First-principles data

Formula  Space group  System  Theory  Remark  Result
*CH3CH2OH → *CH2CH2OH + *H on CH2CHCH2*-precovered Ir(111), 2.9 CH2CHCH2* nm⁻²  -  1.03 nm² of surface per periodic cell  harmonic transition-state theory on r2SCAN+rVV10//rev-vdW-DF2  the same calculation in rev-vdW-DF2 missed its lab check on clean surfaces' barriers; any barrier to entering the layer is left out  log10 of the reactive sticking coefficient at 300 °C, neglecting site blocking by the layer -4.9
monoclinic Al7ScN8  Cm, monoclinic  interstitial silver atom, atomically ordered alloy  HSE06  -  d_min(Ag–N), q = +2 1.97 angstrom; d_min(Ag–N), q = +1 2.04 angstrom; d_min(Ag–N), q = -1 2.12 angstrom
RuCp2 adsorbed on bare Re(0001)  -  coverage 0.95 per nm², reacted: split into RuC10H8 (on Re) and 2 × H (on Re), 2 C-H bonds opened  rev-vdW-DF2  the same calculation in r2SCAN+rVV10 missed its lab check; other products may be lower  adsorption energy of the reacted state relative to the gas-phase molecule (negative if exothermic) -2.33 eV
Si-for-S substitution in a freestanding monolayer of GaS  -  -  dielectric-dependent range-separated hybrid r2SCAN  -  stable charge state at midgap Fermi level 0.00 e; highest accessible stable charge state q 1 e; lowest accessible stable charge state q -2 e
boundary diffusion of H in fcc Cu along the Σ11 (113)[1-10] symmetric tilt boundary  -  -  PBEsol  the same calculation in r2SCAN missed its lab check  ΔE for moving the solute from its most stable bulk Cu site to the segregation site (negative = downhill) -0.10 eV
amorphous In-Ga-Zn oxide (In:Ga:Zn = 1:1:4)  -  Zn atom (bonded to 5 O and 1 H; to 5 O without the defect; 1.78 Å from the defect) at interstitial H (charge -1; as H on metal; nearest metals Zn at 1.6 Å, Zn at 1.8 Å, Zn at 2.7 Å, Zn at 3.0 Å and Ga at 3.1 Å)  r2SCAN  not checked against measurements; a learned potential made the glass; usually not the lowest form at this charge; without the cell's charged background, about 0.2 eV higher per unit of positive charge; with the core hole its sign may differ  initial-state Zn 1s binding energy relative to the average for zinc in the defect-free film -0.15 eV; initial-state zinc 1s core-electron binding energy minus that of the same atom without the defect 0.17 eV
gaseous MoCp2F  -  name: bis(cyclopentadienyl)fluoromolybdenum  binary-encounter-Bethe (BEB) theory on G0W0 levels//ωB97X-D3(BJ)  not checked against measurements  maximum total EI cross section 32.0 Å²; electron energy at which the ionization cross section peaks 73 eV
α-cristobalite SiO2(101) with 4.9 single silanols per nm²  -  band of the Si-O stretch of OH bonded to Si (mixed with the bend of OH bonded to Si; motion of the slab's own bonds; one mode per cell) at the reacting site after the step O-MoOCl3* + H2S → O-MoOCl2(SH)* + HCl (earlier: MoOCl4 binds at O-H and loses Cl as HCl), 1.6 nm² cell  r2SCAN+rVV10  the product may have lower forms  average length of the stretching bonds 1.631 angstrom; Cartesian harmonic force constant k coupling the two atoms along their bond 26.0 eV/Å²; contrib. of named motion to band 53 %
w-ZnO with 12.5% Ga and 6.25% compensating vacancies on the cation sublattice  -  zero external stress, random alloy modelled by one Zn39Ga6O48 SQS  r2SCAN+rVV10  not checked against measurements  ε11^S (static, ⊥ c) 8.54; c-axis static dielectric constant, strain-clamped 9.83
a bilayer of MoSiGeN4 (N-Si-N-Mo-N-Ge-N from the bottom) in AbBcBbA CbBaBbC stacking  -  sites lettered from the bottom, anions in capitals  r2SCAN+rVV10  -  interlayer distance between facing atomic planes 3.035 angstrom; interlayer shear phonon frequency with the layers treated as rigid 10.2 1/cm; LB mode frequency (rigid-layer approximation) 29.3 1/cm
indium phosphide (InP)  -  molybdenum incorporated on the indium sublattice, global-minimum configuration found for each charge state  HSE06  the spin is unsure  V_rel (q = 0) -10.2 Å3; biaxial strain coefficient of the formation energy, (001) plane, tensile strain positive, charge state q = 0 41 meV/%; strain derivative of the defect formation energy under uniaxial tension along [110], charge state 0 20 meV/%
(111) face of bare aluminum  -  ordered monolayer of the alcohol C12H26O (R-OH → RO* + ½ H2, R = dodecyl), surface density 4.84 molecules per nm², 1 in each cell  optB88-vdW on rev-vdW-DF2 geometries  not checked against measurements; a thicker slab binds a little more weakly  grafting energy per molecule from the vapour onto the ungrafted surface (favourable when negative) -2.42 eV
amorphous In-Ga-Zn oxide (In:Ga:Zn = 2:1:3)  -  Ga atom (with a share of the trapped electrons; neighbours O at 1.87, 1.88 and 1.92 Å; nearest metal Zn at 2.39 Å; 3.56 Å from the defect) at an O vacancy holding one H (charge -1; as H on metal; the missing O was bonded to 1 In and 3 Zn; nearest metals Zn at 2.0 Å, Zn at 2.2 Å, In at 2.2 Å, Zn at 2.4 Å and Zn at 3.2 Å)  r2SCAN  a learned potential made the glass; it may ionize in a larger cell; metals trap two of the electrons, and in HSE06 such forms are almost never as stable as charge +1  gain ΔNs in sphere-integrated s-state occupation, referenced to the same atom in the defect-free system 0.11
bilayer of GaSe-type GaInS2 (S-In-Ga-S from the bottom) on PtSe2 with its upper layer shifted 5/6 of the cell's long diagonal from AbC CbbC stacking  -  bottom-to-top lettering, capital letters mark anions, one common strained lattice for all layers, AbC AccA registry at 1/3  r2SCAN+rVV10  not checked against measurements  energy relative to AbC AccA stacking 49.73 meV per unit cell; interlayer distance between facing atomic planes 3.491 angstrom; ΔV (top vacuum − bottom vacuum) 429.9 mV
InMe3 adsorbed on bare amorphous Al2O3  -  coverage 0.90 per nm², reacted: split into InC2H6 (on O) and CH3 (on Al), 1 In-C bond opened  RPBE-D3//r2SCAN+rVV10  not checked against measurements; one small patch, and a learned potential made the glass; other products may be lower  adsorption energy of the reacted state relative to the gas-phase molecule (negative if exothermic) -1.97 eV
•N≡Ga3 dangling bond with an added F, near the interface of SiO2 on polar-face GaN  -  at a depth of 1.1 Å in GaN, measured from interface 2 between its N face (000-1) and SiO2  r2SCAN  one site in one model; the site was built around H, so may be tight; a lower structure may be missing; the passivant doesn't stay bonded at the defect; the defect moves or rebonds away from this site; not checked against measurements  ΔE(passivation) with F2 molecules as the source or sink of atoms, for εF at midgap in GaN (negative values exothermic) -1.38 eV; ΔEr of passivation by HF releasing 1/2 H2 (ΔEr < 0 exothermic), EF = midgap of GaN 1.43 eV
the aqueous cleavage of the Si-N bond of Si(NH2)(OH)2-NH2 (a cluster model of silicon nitride) by water (helped by H3PO4)  -  3 further explicit waters, etchant at 1 mol/L, associative path  r2SCAN-D4/SMD//B3LYP-D4  this method missed its lab check  ΔG‡ for Si-N bond cleavage via TS3 measured from the separated reactants at 25 °C -43.4 kJ mol⁻¹
Zn2SnO4  P4122  Li on Zn's site, on the 4a site with 6 O neighbours at a mean 2.12 Å, with the pure elements as reservoirs  r2SCAN with HSE06 band edges  not checked against measurements  formation energy ΔEf with the Fermi level at the center of the bandgap 0.31 eV; most stable charge state with the Fermi level at midgap -1 e
single Zr adatom on 1L h-BN  -  -  r2SCAN+rVV10  this method missed its lab check on barriers  ΔE_hop, easy direction 0.222 eV
beta-Ga2O3  C2/m  Os on Ga's site, charge +2, spin 3/2, on the Ga site with 6 O at a mean 2.00 Å, about Cs symmetry, nucleus: Ga with 6 O at 1.90 to 2.19 Å, 3.17 Å from the atom with the most spin, mean of 2 alike  HSE06  the isotropic part lacks core polarization  ⁶⁹Ga isotropic hyperfine coupling 20.5 MHz; b(⁶⁹Ga) (axial hf term, A∥ = a + 2b) 1.27 MHz
gas-phase reaction Pt(Me-amd)2 + H2O → Pt(OH)(Me-amd) + HMe-amd  -  Me-amd: N,N'-dimethylacetamidinato  transition-state theory on r2SCAN-D4//PBE0-D3(BJ)  not checked against measurements; the saddle lies below the separated products; the barrier from the reactants' complex may be much higher  common logarithm of the pseudo-unimolecular rate constant in s⁻¹ at 400 °C with the co-reactant at 100 Pa -2.1
CH2CHCH2 adsorbed on the Al/Ir-terminated (110) surface of IrAl precovered with Al at 3.9 nm⁻²  -  1.02 nm² of surface per periodic cell  rev-vdW-DF2  -  net Bader charge of the adsorbate -0.87 e; adsorption-induced work function change -0.69 eV; highest unscaled harmonic adsorbate frequency ω_max 3054 1/cm
V_N+O defect near the interface of a pseudomorphic Al0.25Ga0.75N film on GaN(0001)  -  1.0 Å into the Al0.25Ga0.75N from interface 1, the Ga face, (0001), of GaN against Al0.25Ga0.75N  HISS  one site in one model; not checked against measurements  ΔE(passivation) with O2 molecules as the source or sink of atoms, for εF at midgap in GaN (negative values exothermic) -5.61 eV; passivation reaction energy (negative if exothermic) from H2O, releasing H2 (Fermi level at mid-gap of GaN) -2.85 eV
reaction Co(tmeda)Cl2* → Co(tmeda)Cl* + Cl* on Co(0001)  -  tmeda: tetramethylethylenediamine  RPBE//rev-vdW-DF2  the path may not begin at the reactant's pose; it probably has a faster way to split; no saddle was found on the path; further bonds break past the saddle  apparent barrier along the proposed path, referenced to the gas-phase reactant -0.56 eV
hexagonal lanthanum oxide  P-3m1, trigonal  zirconium incorporated on the lanthanum sublattice, charge 0, spin 1/2, about Cs symmetry, nucleus: La with 7 O at 2.36 to 2.69 Å, 4.02 Å from the atom with the most spin, mean of 2 alike  PBEsol on HSE06 geometries  hardly checked against measurements for such a metal; this charge is never the stable one; the isotropic part lacks core polarization  ¹³⁹La Fermi contact hyperfine coupling 12.8 MHz; ¹³⁹La dipolar hyperfine term A_dip (A∥ = A_iso + 2A_dip) 0.58 MHz
pristine TiN(100)  -  Cl atom (in C2H6ClSi; bonded to Si, and to Ti of the surface) of reacted SiMe2Cl2 (split into C2H6ClSi (on Ti) and Cl (on Ti)), coverage 0.86 × 10¹⁴ cm⁻²  r2SCAN on r2SCAN+rVV10 geometries  other products may be lower  ground-state q_Bader(Cl) -0.76 e; Bader charge on Cl in the core-hole state, including the charge of the hole -0.07 e; core-hole-induced increase in the adsorbate's Bader electron count (overestimates CT) 0.44
water-induced Mo–O bond scission in aqueous MoO2(OH)-OMoO2OH (a molecular model of MoO3)  -  hydrolysis in pure water, 3 additional explicit water molecules  r2SCAN-D4/SMD//B3LYP-D4  this method missed its lab check; includes the metal's uptake of water; the metal may hold too few waters; forms with a further bridge, which can be much lower, were left out  Gibbs free energy of association of the separated reactants into the reactant complex at 25 °C -18.5 kJ mol⁻¹; Gibbs free energy change from the separated reactants to the product complex at 25 °C 6.0 kJ mol⁻¹
monoclinic ZrO2  P21/c  W on Zr's site, charge -1, spin 3/2, about C1 symmetry, nucleus: O with 2 Zr at 2.03 to 2.08 Å and 1 W at 2.06 Å, 2.06 Å from the atom with the most spin  r2SCAN on HSE06 geometries  in a test radical the isotropic part was over 25% off the all-electron value  a_iso(¹⁷O) -3.23 MHz; ¹⁷O dipolar hyperfine coupling T (A∥ = a_iso + 2T) 1.57 MHz
reaction TiCpCl3* + SiI3* → TiCpCl2* + SiClI3* on Si/Ti-terminated C54-TiSi2(131) (axes a < b < c)  -  -  harmonic transition-state theory on rev-vdW-DF2  this method missed its lab check on barriers; only an estimate, as no saddle converged; a reactant or product has no intact minimum  200 °C forward rate constant per site at unit coverages, log10(k/s⁻¹) -5.5; 300 °C forward rate constant per site at unit coverages, log10(k/s⁻¹) -2.4; 400 °C forward rate constant per site at unit coverages, log10(k/s⁻¹) -0.2
short-circuited Cr/BaTiO3/Cr heterostructure (tetragonal P4mm film, all layers (001)-oriented)  -  16 cation planes thick, ending in TiO2 below and BaO above, bcc Cr strained to fit the film, abrupt single-domain model, polarized away from the top interface  LDA on r2SCAN+rVV10 geometries  not checked against measurements; carriers spilled into the film in r2SCAN+rVV10, so barriers and fields reflect a pinned band edge, not the interface  out-of-plane E-field in the film (negative if depolarizing) 1.5 MV/cm
gaseous Mg(OMe)2  -  name: dimethoxomagnesium  binary-encounter-Bethe (BEB) theory on G0W0 levels//ωB97X-D3(BJ)  this method missed its lab check  maximum total EI cross section 12.8 Å²
bulk AlAs (F-43m) in which 1.56% of the aluminum sites are occupied by beryllium (impurity density 3.4×10²⁰ cm⁻³)  -  neutral dopants on a regular lattice, r2SCAN cell of the dopant-free crystal, SOC off  r2SCAN  not checked against measurements  rigid-band EV − EF of the undoped host at the same hole density 0.090 eV; electronic density of states at EF from the undoped band structure, held rigid with the same number of valence band holes 5.6e+21 per eV per cm³